the reaction CH3OH* → CH3* + OH* on Mo/N-terminated β-Mo2N(001); optB88-vdW//rev-vdW-DF2 (remark: the same calculation in rev-vdW-DF2 missed its lab check); forward barrier Ea,fwd, referenced to the adsorbed reactant: 1.26 eV; Ea,app (from the gas-phase reactant): 0.23 eV
elementary step cyclo[CH2CH2CH2CH2CH]* → cyclo[CH2CH2CH2CHCH]* + H* on the Ir(111) surface; r²SCAN+rVV10//rev-vdW-DF2 (remark: the same calculation in rev-vdW-DF2 missed its lab check); forward barrier Ea,fwd, referenced to the adsorbed reactant: 0.27 eV
reaction cyclo[CH(CH(CH3)2)CH2CH2CH(CH3)CH2CH2]* → cyclo[C(CH(CH3)2)CH2CH2CH(CH3)CH2CH2]* + H* on Ru(10-15); rev-vdW-DF2 (remark: this method missed its lab check); forward barrier Ea,fwd, referenced to the adsorbed reactant: 0.69 eV; Ea,app (from the gas-phase reactant): -0.62 eV
the reaction Al(N(CH3)2)2(Me-amd)* → Al(N(CH3)2)(Me-amd)* + N(CH3)2* on Al/Ni-terminated NiAl(110), Me-amd: N,N'-dimethylacetamidinate; r²SCAN+rVV10//rev-vdW-DF2 (remark: the same calculation in rev-vdW-DF2 missed its lab check); forward barrier Ea,fwd, referenced to the adsorbed reactant: 0.38 eV; Ea,app (from the gas-phase reactant): -2.17 eV
SiHCl3* dissociation to SiHCl2* and Cl* on C54-phase TiSi2(131) with mixed Si/Ti termination (indexed with a < b < c); r²SCAN+rVV10//rev-vdW-DF2 (remark: the same calculation in rev-vdW-DF2 missed its lab check); forward barrier Ea,fwd, referenced to the adsorbed reactant: 0.22 eV; Ea,app (from the gas-phase reactant): -0.78 eV
CH2CCHCCH* dissociation to CHCCHCCH* + H* on the IrAl(110) surface exposing both Al and Ir; RPBE//rev-vdW-DF2; forward barrier Ea,fwd, referenced to the adsorbed reactant: 0.56 eV; Ea,app (from the gas-phase reactant): -1.67 eV
elementary step SiH3F* → SiH3* + F* on the Si-terminated (011) surface of PtSi (axes b < a < c); RPBE//rev-vdW-DF2 (remark: the reactant is unbound in this method, so this means little); forward barrier Ea,fwd, referenced to the adsorbed reactant: 0.79 eV
surface reaction SiH3OC(CH3)(CHC(CH3)(O))(ads) → acac(ads) + SiH3(ads) on MnP-type RhSi(011) with Si termination (lattice parameters b < a < c), acac: acetylacetonate; RPBE//rev-vdW-DF2 (remark: a lower, chelated state may have been missed; DFT didn't follow the whole path); forward barrier Ea,fwd, referenced to the adsorbed reactant: 0.87 eV
the reaction C2H5* → CH3CH* + H* on Cu(111); rev-vdW-DF2 (remark: this method missed its lab check); forward barrier Ea,fwd, referenced to the adsorbed reactant: 1.13 eV
CH3Br_ads → CH3_ads + Br_ads on aluminum-terminated Al3Ti(110); RPBE//rev-vdW-DF2; forward barrier Ea,fwd, referenced to the adsorbed reactant: 0.76 eV; Ea,app (from the gas-phase reactant): 0.78 eV
elementary step cyclo[CH2CH2CH2CH2CH2CH2]* → cyclo[CH2CH2CH2CH2CH2CH]* + H* on the Co(0001) surface; optB88-vdW//rev-vdW-DF2 (remark: the same calculation in rev-vdW-DF2 missed its lab check); forward barrier Ea,fwd, referenced to the adsorbed reactant: 0.94 eV; Ea,app (from the gas-phase reactant): 0.24 eV
C–C bond scission (C2* → 2 C*) on the Al–Sc-terminated (111) surface of Al3Sc; RPBE//rev-vdW-DF2 (remark: the surface itself rearranges); forward barrier Ea,fwd, referenced to the adsorbed reactant: 1.43 eV
loss of one I atom from adsorbed SiI3 to the surface, forming SiI2* and I*, on Si-terminated MoSi2(112) in the tetragonal phase; rev-vdW-DF2 (remark: this method missed its lab check); forward barrier Ea,fwd, referenced to the adsorbed reactant: 0.25 eV
the reaction CH2NH* → CHNH* + H* on Ni-terminated δ-Ni2Si(100) (axes b < a < c); optB88-vdW//rev-vdW-DF2 (remark: the same calculation in rev-vdW-DF2 missed its lab check); forward barrier Ea,fwd, referenced to the adsorbed reactant: 0.54 eV; Ea,app (from the gas-phase reactant): -0.95 eV
NbCl3_ads → NbCl2_ads + Cl_ads on silicon-terminated NbSi2(10-12); rev-vdW-DF2 (remark: this method missed its lab check; the surface itself rearranges); forward barrier Ea,fwd, referenced to the adsorbed reactant: 0.46 eV
the reaction SiClOH* → SiOH* + Cl* on Si-terminated tetragonal WSi2(112); r²SCAN+rVV10//rev-vdW-DF2 (remark: the same calculation in rev-vdW-DF2 missed its lab check); forward barrier Ea,fwd, referenced to the adsorbed reactant: 0.40 eV